Crystal	Symmetry	Method	Result
hexagonal Sn6Fe6La	P6/mmm	r2SCAN	nearest neighbours (Fe–Fe) 2.75 Å; nearest neighbours (Fe–Sn) 2.75 Å; nearest neighbours (Sn–Sn) 2.88 Å; nearest neighbours (La–Sn) 3.10 Å
hexagonal Zn3PtSc3Si2	P-62m	r2SCAN	nearest neighbours (Zn–Si) 2.51 Å; nearest neighbours (Pt–Zn) 2.60 Å; nearest neighbours (Sc–Pt) 2.74 Å
cubic RhMoTaTi	F-43m	r2SCAN	nearest neighbours (Ta–Mo) 2.73 Å; nearest neighbours (Ti–Rh) 2.73 Å
tetragonal AuPt4Y2Ge3	P-4m2	r2SCAN	nearest neighbours (Pt–Ge) 2.37 Å; nearest neighbours (Pt–Au) 2.74 Å; nearest neighbours (Y–Pt) 3.01 Å